First-principles data

SnCu2ZrHfSiP2 (space group Pmm2), 1/1 superlattice; PET-MAD-S 1.6 (machine-learned potential); volume per atom 16.2 Å³ per atom
niobium vanadium telluride NbVTe4 (space group P-3m1), 4/4 superlattice; r2SCAN+D3(BJ); calculated energy gap 0.00 eV